Simulation summary

Fr₃CoCl₅ in I4/mcm was studied in r2SCAN+U+rVV10, where its formation enthalpy equals -1.88 eV/atom. HgPuH₂Cl₈ in P1̄ was studied in r2SCAN+rVV10, where its formation enthalpy equals -1.27 eV/atom. Within r²SCAN, EuRh(PO₄)₂ in C2/m is found to have a formation enthalpy of -2.33 eV/atom. CrMnRu in Imma was studied in r²SCAN, where its formation enthalpy equals 0.20 eV/atom. Within r2SCAN+rVV10, Sr₅Al₂Bi₆ in Pbam is found to have a formation enthalpy of -0.82 eV/atom. Within r²SCAN, La₄Pt₂Au₅ in P2/m is found to have a formation enthalpy of -0.97 eV/atom. Within r2SCAN+U, Sr₂NiIrO₆ in Fm3̄m is found to have a formation enthalpy of -2.00 eV/atom. CoVSe3 in Ama2 was studied in r2SCAN+rVV10, where its formation enthalpy equals -0.53 eV/atom. Y₆AuZn₅ in Cmmm was studied in r²SCAN, where its formation enthalpy equals -0.48 eV/atom. Sc₆P₂S in P2₁/c was studied in r²SCAN, where its formation enthalpy equals -1.23 eV/atom. BiMnO₄ in I4₁md was studied in r2SCAN+U, where its formation enthalpy equals -1.41 eV/atom. Within r²SCAN, Rb₂PbO₃ in Pnma is found to have a formation enthalpy of -1.35 eV/atom. Within r2SCAN+U, Mn2FeTa6O18 in C2/m is found to have a formation enthalpy of -2.95 eV/atom. Cs3AsS4 in I-43m was studied in r2SCAN+rVV10, where its formation enthalpy equals -1.03 eV/atom. Within r2SCAN+rVV10, AgHgCl in Pmn21 is found to have a formation enthalpy of -0.43 eV/atom. Within r²SCAN, Sr4Au3Sn in Pmm2 is found to have a formation enthalpy of -0.76 eV/atom.